First-principles data

Compound & Symmetry & Method & Result \\
\hline
monoclinic ordered Cs$_{0.2}$Rb$_{0.8}$F & C2/m, monoclinic & DFT (r2SCAN) & hole effective mass along the b axis 8.9 m_0; hole effective mass at 21° from the c* axis 9.7 m_0; hole mass m$_{h}$ at 4 degrees from [10−1] 20 m_0 \\
monoclinic C$_{8}$H$_{5}$NiS$_{3}$Se$_{2}$ & P2$_{1}$, monoclinic & r²SCAN+rVV10 & hole effective mass along [101] 3.1 m_0; hole effective mass along the b axis 8.3 m_0; hole band mass in a direction inclined at 21° to [100] 24 m_0 \\
monoclinic Ba$_{3}$P$_{14}$ & P2$_{1}$/c, monoclinic & DFT (r2SCAN) & m$_{h}$ at 10° to the (100) plane normal 1.4 m_0; hole effective mass m$_{h}$* at 10° from [001] 2.4 m_0; hole effective mass along the b axis 4.3 m_0 \\
triclinic C$_{18}$H$_{13}$N$_{3}$O$_{3}$ & P-1, triclinic & r²SCAN+rVV10 & hole mass m$_{h}$ at 6 degrees from [101] 1.1 m_0; hole band mass in a direction inclined at 26° to [100] 3.8 m_0; hole effective mass m$_{h}$* at 8° from the b* axis 42 m_0 \\
RhAg3Cl6 & P2_1/c, monoclinic & DFT (r2SCAN) & hole effective mass m$_{h}$* at 5° from [001] 1.5 m_0; hole effective mass along the b axis 1.8 m_0; m$_{h}$ at 5° to the (100) plane normal 3.4 m_0 \\
orthorhombic SrSnOTe & Pnma, orthorhombic & r²SCAN+rVV10 & hole effective mass along the b axis 0.28 m_0; effective hole mass parallel to a 1.3 m_0; c-axis hole effective mass 1.4 m_0 \\
monoclinic K$_{2}$YBiTe$_{4}$ & P2/m, monoclinic & r²SCAN+rVV10 & hole effective mass along the b axis 0.38 m_0; hole band mass in a direction inclined at 6° to [100] 2.3 m_0; hole effective mass at 6° from the c* axis 4.7 m_0 \\
C22H28N2O4 & P-1 & r²SCAN+rVV10 & hole effective mass m$_{h}$* at 6° from the b* axis 3.5 m_0; hole mass m$_{h}$ at 12 degrees from [101] 13 m_0; hole mass m$_{h}$ at 14 degrees from [10−1] 19 m_0 \\
monoclinic LiInP$_{2}$Se$_{6}$ & C2, monoclinic & r²SCAN+rVV10 & hole effective mass along the b axis 0.54 m_0; hole band mass in a direction inclined at 5° to [100] 0.55 m_0; hole effective mass at 5° from the c* axis 4.0 m_0 \\
tetragonal K$_{4}$BiPu$_{3}$O$_{12}$ & I4/mmm, tetragonal & DFT (r2SCAN) & hole effective mass m$_{h}$* in the (001) plane 8.2 m_0; c-axis hole effective mass 2.1 m_0 \\
monoclinic Ag$_{2}$Al$_{2}$GeO$_{6}$ & C2/m, monoclinic & DFT (r2SCAN) & m$_{h}$ at 5° to the (100) plane normal 1.6 m_0; hole effective mass along the b axis 2.2 m_0; hole effective mass m$_{h}$* at 5° from [001] 4.6 m_0 \\
RbCeCdSe3 & Cmcm & r²SCAN+rVV10 & effective hole mass parallel to a 30 m_0 \\
orthorhombic GeV$_{2}$O$_{4}$F$_{2}$ & Pnma, orthorhombic & r²SCAN+U & c-axis hole effective mass 12 m_0; effective hole mass parallel to a 13 m_0; hole effective mass along the b axis 18 m_0 \\
CsMgSbS3 & P21/m & r²SCAN+rVV10 & hole effective mass along the b axis 0.87 m_0; m$_{h}$ at 18° to the (100) plane normal 3.6 m_0; hole effective mass m$_{h}$* at 18° from [001] 9.8 m_0 \\
triclinic C$_{3}$H$_{12}$NNaO$_{8}$P$_{2}$ & P-1, triclinic & r²SCAN+rVV10 & hole mass m$_{h}$ at 30 degrees from [11−1] 8.7 m_0; hole mass m$_{h}$ at 18 degrees from [1−11] 13 m_0 \\
orthorhombic LiGaSe$_{2}$ & Pna2$_{1}$, orthorhombic & DFT (r2SCAN) & effective hole mass parallel to a 0.46 m_0; hole effective mass along the b axis 1.6 m_0; c-axis hole effective mass 2.1 m_0 \\
rhombohedral NaLi$_{2}$InBr$_{6}$ & R3, rhombohedral & r²SCAN+rVV10 & hole effective mass m$_{h}$* in the (001) plane 4.2 m_0; c-axis hole effective mass 3.9 m_0 \\
Cs2Cd2Po2S & C2/m & r²SCAN+rVV10 & hole effective mass along the b axis 0.27 m_0; hole effective mass at 7° from the c* axis 2.2 m_0; hole band mass in a direction inclined at 7° to [100] 3.5 m_0 \\
trigonal AmSn$_{3}$I$_{8}$ & P3m1, trigonal & r²SCAN+rVV10 & hole effective mass m$_{h}$* in the (001) plane 1.9 m_0 \\
rhombohedral Li$_{7}$Cu$_{2}$N$_{3}$ & R-3m, rhombohedral & DFT (r2SCAN) & hole effective mass m$_{h}$* in the (001) plane 2.3 m_0; c-axis hole effective mass 1.2 m_0 \\
monoclinic Li$_{4}$GeIrO$_{6}$ & C2, monoclinic & DFT (r2SCAN) & hole band mass in a direction inclined at 8° to [100] 1.9 m_0; hole effective mass at 8° from the c* axis 5.9 m_0; hole effective mass along the b axis 6.3 m_0 \\
tetragonal Rb$_{2}$CaFeF$_{6}$ & I4/mmm, tetragonal & r²SCAN+U & hole effective mass m$_{h}$* in the (001) plane 23 m_0 \\
UTl2Br6 & P-1, triclinic & r²SCAN+rVV10 & hole effective mass at 24° from the c* axis 5.4 m_0; hole band mass in a direction inclined at 15° to [100] 8.5 m_0; hole mass m$_{h}$ at 7 degrees from [01−1] 31 m_0 \\
Ti3GeO7 & P21/m & r²SCAN+U & hole effective mass along the b axis 1.2 m_0; effective hole mass parallel to a 2.7 m_0 \\
orthorhombic PbGa$_{2}$Br$_{4}$ & Cmmm, orthorhombic & r²SCAN+rVV10 & effective hole mass parallel to a 0.28 m_0; c-axis hole effective mass 0.29 m_0; hole effective mass along the b axis 0.30 m_0 \\
tetragonal KLiZn$_{2}$O$_{3}$ & P4$_{2}$/mnm, tetragonal & DFT (r2SCAN) & hole effective mass m$_{h}$* in the (001) plane 3.6 m_0; c-axis hole effective mass 4.5 m_0 \\
AcCuCl4 & I41/a & r²SCAN+rVV10 & hole effective mass m$_{h}$* in the (001) plane 9.7 m_0; c-axis hole effective mass 9.8 m_0 \\
monoclinic C$_{8}$H$_{12}$N$_{2}$O$_{6}$ & P2$_{1}$, monoclinic & r²SCAN+rVV10 & hole band mass in a direction inclined at 16° to [100] 13 m_0; hole effective mass at 16° from the c* axis 32 m_0 \\
monoclinic LaTmS$_{3}$ & P2$_{1}$/m, monoclinic & DFT (r2SCAN) & m$_{h}$ at 17° to the (100) plane normal 0.44 m_0; hole effective mass along the b axis 1.1 m_0; hole effective mass m$_{h}$* at 17° from [001] 1.6 m_0 \\
rhombohedral RbIBrF & R3m, rhombohedral & r²SCAN+rVV10 & hole effective mass m$_{h}$* in the (001) plane 2.6 m_0; c-axis hole effective mass 7.7 m_0 \\
monoclinic YSnF$_{7}$ & P2$_{1}$/c, monoclinic & DFT (r2SCAN) & hole effective mass along the b axis 15 m_0 \\
monoclinic CsK$_{5}$F$_{6}$ & C2/m, monoclinic & DFT (r2SCAN) & hole effective mass along [10−1] 8.3 m_0; hole effective mass along [101] 44 m_0 \\